Formula; Space group; Case; Functional; Remark; Result
reaction Ti(N(CH3)2)2Cl2* → Ti(N(CH3)2)2Cl* + Cl* on Al-terminated γ-TiAl(110) precovered with 3.7 CH3CH(CH2)CH3 per nm²; -; periodic surface cell of 1.37 square nanometres; rev-vdW-DF2; "the surface itself rearranges; the layer rearranges into a higher form than its reference, and a lower one may exist; may include a further rebuilding of the surface; getting through the layer probably has a higher barrier"; "Ti-Cl bond length in the transition state (breaking bond) 3.12 Å; TS imaginary mode frequency with a frozen slab (absolute value) 40 cm^-1; net Bader charge of the adsorbate at the transition state -1.29 e; ZPE correction to the forward barrier 0.06 eV"
amorphous HfO2 on monolayer WSe2; -; "Hf atom (bonded to 6 O at 2.06 to 2.29 Å and 1 Cl at 2.47 Å; bonded to the added Cl; 2.7 Å into the amorphous HfO2 from the interface) at an O dangling bond (backed by two Hf) with Cl in place of the O (charge 0; 0.9 Å into the amorphous HfO2 from the interface) in a stack"; PBEsol ΔSCF on HSE06+D3(BJ) geometries; "atoms' shifts narrowly missed their lab check; one small model of the interface; the frozen core made Hf's shifts 21% too large in test molecules"; "Hf 4f CLS vs. mean BE inside defect-free a-HfO₂ 0.02 eV; initial-state Hf 4f CLS vs. the mean line of the defect-free a-HfO₂ interior 0.16 eV; ΔBE(Hf 4f), final-state component, w.r.t. avg. BE inside defect-free a-HfO₂ -0.14 eV"
diamond (carbon); -; complex of substitutional beryllium and substitutional magnesium (Be_C–Mg_C), +1 charge state, S = 1/2, symmetry close to Cs; r2SCAN on HSE06 geometries; -; "N↑ − N↓ summed over all Be atoms 0.00 electrons; N↑ − N↓ summed over all C atoms 0.95 electrons; N↑ − N↓ summed over all Mg atoms 0.05 electrons"
amorphous La₂Hf₂O₇ network; -; reaction La-O + HCl → La-Cl + H-O of one molecule with one La-O bond, one 2.55-Å bond chosen as typical, the La under attack bonded to 8 O, the departing O to 2 Hf and 2 La at 95°, 99° and 129° to that bond, in the reacted structure; r2SCAN+rVV10; "a learned potential made the glass; other bonds change too; the molecule falls apart with no barrier; the attacked bond doesn't fully break"; "distance between the attacked La and the leaving O 2.43 Å; r(La_attacked–Cl_molecule) 3.21 Å; d(Cl_molecule–H_transferred) 3.75 Å; distance between the leaving O and the transferred H 0.98 Å"
decomposition of SiClF₃* into SiClF₂* and F* over the Mo/Si-terminated (110) facet of MoSi₂ in its tetragonal phase; -; -; optB88-vdW//rev-vdW-DF2; not checked against measurements; Δ_rE for separately adsorbed species -0.63 eV
the gas-phase reaction Si(CH3)2(N(CH3)2)2 + SiCl(OSiH3)3 → SiCl(CH3)2(N(CH3)2) + Si(OSiH3)3(N(CH3)2); -; "second reactant: a molecular model of a chloride; surface modeled: silica"; ωB97X-D3(BJ); -; entropy of reaction at 298 K and 1 bar 2.7 J/(mol K)
a single Ni adatom on Si(111), with one F on each top Si atom; -; -; HSE06//r2SCAN+rVV10; "the same calculation in r2SCAN+rVV10 missed its lab check on barriers; it lies within the top layers, so is no ordinary adatom; the saddle lies beneath the surface; an idealized termination"; minimum activation energy for surface diffusion by hopping 0.240 eV
Ru; P63/mmc; interstitial S, under 1 bar of S2, if no compound forms; DFT (r2SCAN); "not checked against measurements; the small cell strains the interstitial, raising its energy"; "log10 of the equilibrium concentration of dissolved S in atoms per host atom at 100 °C -51.5; log10 of the equilibrium concentration of dissolved S in atoms per host atom at 400 °C -31.0; log10 of the equilibrium concentration of dissolved S in atoms per host atom at 800 °C -21.4"